First-principles data

Crystal & Case & Theory & Remark & Net Mo growth per cycle (100 °C) [atoms/nm²] \\
\hline
thermal atomic layer deposition of molybdenum on molybdenum (110) by alternating exposures to first Mo((CH$_{3}$)$_{3}$CN)2(N(CH$_{3}$)$_{2}$)2 and then Si$_{2}$H$_{6}$ & doses: 10 Pa for 2 s then 100 Pa for 10 s, with 5 s purges & a mean-field microkinetic model on optB88-vdW//rev-vdW-DF2 (worse than guessing on published processes) & this model missed its lab check; the model has no sink for the precursor's carbon, so any that stays limits growth; saturation is unsure, as dense layers rebuild the surface; no growth of Mo, with solid SiC favoured; that may be false, as this functional puts deposition too far uphill & 0.00 \\